{"compound": "ordered MgS0.25Te0.75", "space_group": "Cm, monoclinic", "system": "+2% biaxial strain in the (001) plane, other dimensions held", "method": "PET-OMAD-S (machine-learned potential)", "strain energy [meV per atom]": 6.347, "average in-plane stress (σ_xx + σ_yy)/2 (tensile > 0) [GPa]": 1.609}
{"compound": "Zn5MgS3Se3", "space_group": "P3m1, trigonal", "system": "-1.2% biaxial strain in the (0001) plane", "method": "GGA-PBEsol", "strain energy [meV per atom]": 2.555, "average in-plane stress (σ_xx + σ_yy)/2 (tensile > 0) [GPa]": -1.622}
{"compound": "2H-WSe2", "space_group": "P63/mmc, hexagonal", "system": "+1.5% shear strain between [11-20] and [0001]", "method": "DFT-LDA", "strain energy [meV per atom]": 0.337, "shear stress component [GPa]": 0.362}
{"compound": "Ga2NAs", "space_group": "P3m1, trigonal", "system": "+1.5% biaxial strain in the (11-20) plane", "method": "r²SCAN", "strain energy [meV per atom]": 3.815, "average in-plane stress (σ_xx + σ_yy)/2 (tensile > 0) [GPa]": 2.624}